With DFT-r2SCAN, we obtain for an O atom (bonded to 1 In, 1 Ga and 1 Zn; 2.89 Å from the defect) at interstitial H (charge -1; as a hydroxyl; nearest metals Ga at 2.4 Å, Ga at 2.5 Å, Zn at 2.5 Å, Zn at 2.7 Å and In at 2.9 Å) in low-density non-crystalline InGaZnO4 (mass density 5.53 g/cm³) (remark: such values missed their lab check; a learned potential made the glass; metals trap two of the electrons, and in HSE06 such forms are almost never as stable as charge +1; includes a lasting rearrangement of the glass) a quadrupole coupling C_Q of ¹⁷O of 4.01 MHz and a field-gradient asymmetry η of 0.71. With DFT-r2SCAN, we obtain for the coherent twin boundary on (111) in C (Fd-3m) (under 3% compressive strain along the plane's normal, counting the work against that constant stress) an expansion normal to the fault of 0.033 Å. With HSE06 (partly with r2SCAN force constants) + T-matrix and Boltzmann transport, we obtain for Be on B's site in zinc-blende BP (F-43m) (charge -1, no free-carrier scattering, 1e20 defects/cm³, 300 K, relaxation-time approximation) (remark: the same calculation in r2SCAN missed its lab check on dopants that give free carriers) a phonon frequency (below which 50% of the heat is carried) of 4.8 THz and a phonon mean free path (below which 50% of the heat is carried) of 740 nm. With HSE06 on r2SCAN geometries, we obtain for an O atom (bonded to 1 Ga and 2 Zn at 1.85 to 1.97 Å) in amorphous multicomponent oxide with In, Ga and Zn cations in a mole ratio of 1:1:4 (melt-quench model no. 2, without defects) (remark: such values missed their lab check; a learned potential made the glass) a quadrupole coupling C_Q of ¹⁷O of 4.62 MHz. Calculations on the NiPr2⁻ + SnCl3 fragmentation channel in DEA to gaseous SnCl3(NiPr2) with ωB97M-V//ωB97X-D3(BJ) (remark: not checked against measurements) yield a thermochemical threshold energy at 0 K of 1.81 eV. Calculations on a defect pair of an O monovacancy and a H interstitial defect in α-alumina (charge +1, C2 symmetry, local vibrational mode: the 2nd highest of 3) with RPBE at r2SCAN's lattice (remark: the H fills the vacancy) yield a harmonic wavenumber of 1138 cm-1. With transition-state theory on optB88-vdW//r2SCAN+rVV10, we obtain for MoCl5 adsorbed on a full inhibitor layer of 1,2,4-triazole (bound by triazole → C2H2N3* + ½ H2; 5.6 per nm²) on clean TiN(100) (surface cell area 1.78 nm²) (remark: not checked against measurements; its electronic state is in doubt; with estimated vibrations) a Arrhenius activation energy of molecular desorption (400 °C) of 1.35 eV, a log10 of the rate constant of molecular desorption in s⁻¹ (250 °C) of 6.3, a log10 of the rate constant of molecular desorption in s⁻¹ (400 °C) of 9.2 and a log10 of the rate constant of molecular desorption in s⁻¹ (550 °C) of 11.0. With r2SCAN-D4//ωB97X-D3(BJ), we obtain for the gas-phase dissociation Sn(SH)2 → Sn(SH) + SH (remark: not checked against measurements) a bond dissociation energy at 0 K of 3.09 eV. With DFT-r2SCAN, we obtain for the O atom (of those within 4 Å) whose 1s level changes most at interstitial H (charge -1) in amorphous multicomponent oxide with In, Ga and Zn cations in a mole ratio of 10:1:1 (remark: such values missed their lab check; a learned potential made the glass; some sites include a lasting rearrangement of the glass; most sites probably have a lower form) a size of the quadrupole coupling C_Q of ¹⁷O (mean over 15 sites) of 3.37 MHz, a size of the quadrupole coupling C_Q of ¹⁷O (lowest of 15 sites) of 1.39 MHz, a size of the quadrupole coupling C_Q of ¹⁷O (highest of 15 sites) of 5.52 MHz, a scatter (1σ) of the size of the quadrupole coupling C_Q of ¹⁷O (over 15 sites) of 1.31 MHz, a size of the quadrupole coupling C_Q of ¹⁷O (mean over the 6 sites where it's bonded to 3 In) of 4.27 MHz and a size of the quadrupole coupling C_Q of ¹⁷O (mean over the 4 sites where it's bonded to 3 In and 1 Ga) of 2.90 MHz. With scalar-relativistic Hartree-Fock, we obtain for an isolated pair of neutral O and Ge atoms (lowest electronic state found, head-on collision, by centre-of-mass energy) (remark: not checked against measurements) a distance of closest approach (at 1000 eV) of 0.3988 Å and a distance of closest approach (at 3000 eV) of 0.255 Å. Calculations on the reaction Si-H* + SnCl4 → Si-Cl* + SnHCl3 on Si(100) (2×1) reconstructed surface with every dimer atom capped by one H (surface cell area 1.18 nm²) with r2SCAN+rVV10 yield a length of the new Si-Cl bond in the product of 2.08 Å. With PBEsol ΔSCF on r2SCAN+rVV10 geometries, we obtain for an N atom (bonded to 2 C and Hf, and to Ru of the surface; one of 2 alike) of intact adsorbed Hf(NMe2)4 on Ru(0001), with a quarter layer of O in hcp hollows (2×2) (coverage 0.99 per nm²) (remark: its lab check passed, but had no case like this) a core-level N 1s binding energy (from the Fermi level, calibrated to one measured line) of 397.81 eV. Calculations on the reaction MoH2(Cp)* → MoH(Cp)* + H* on Mo(111) with r2SCAN+rVV10//rev-vdW-DF2 (remark: the same calculation in rev-vdW-DF2 missed its lab check) yield an activation barrier from the adsorbed reactant of 0.14 eV. Calculations on an O dangling bond (backed by two Hf) near the interface of amorphous HfO2 on monolayer MoS2 (1.2 Å into the amorphous HfO2 from interface 1) with HSE06+D3(BJ) (remark: one site in one model) yield a net spin moment (charge state -1) of 0.00 μB, a length of the O atom's shortest bond, to Hf (charge state -1) of 1.941 Å and an intrinsic atomic orbital (IAO) charge of the O atom (charge state -1) of -0.76 e. With DD-PBE0, we obtain for N on O's site in amorphous In-Ga-Zn oxide (In:Ga:Zn = 5:1:6) (remark: a learned potential made the glass; not checked against measurements, and a related check on crystals missed; a single hole may be bound too weakly) a standard deviation over sites of the transition level (+1/0) of 0.45 eV, a standard deviation over sites of the transition level (0/-1) of 0.37 eV, a standard deviation over sites of the transition level above valence band (+1/0) of 0.43 eV and a standard deviation over sites of the transition level above valence band (0/-1) of 0.39 eV. Calculations on a Si monovacancy in zincblende SiGe (F-43m) (alloy with ordered site occupancy, spin-only moment 3 μ_B at charge state -1, 2 μ_B at charge state -2) with DD-r2SCAN (remark: the spin is unsure; the carrier changes its orbital on the way; from an extrapolated curve; such barriers missed their lab check, and real ones can be far lower) yield a classical capture barrier from the configuration-coordinate curves (electron capture at charge -1) of 0.02 eV and a classical capture barrier from the configuration-coordinate curves (hole capture at charge -2) of 0.70 eV.